DFT results

monoclinic NbBi2LiSe6 in C2/m, No. 12 by PBEsol -> average distance from the Li site to its 7 nearest neighbors 2.957 angstrom
monoclinic HfLi2S2Se in C2/m, No. 12 by PBEsol -> average distance from the Li site to its 7 nearest neighbors 2.852 angstrom